Calculated properties

aluminum incorporated on ruthenium sites at the Σ9 symmetric tilt GB (plane (221), rotation axis [1-10]) in CsCl-type RuAl, 1.25 solute atoms/nm² / r²SCAN (remark: not checked against measurements) / segregation energy relative to the equivalent site in bulk RuAl (negative if bound), most stable site -0.83 eV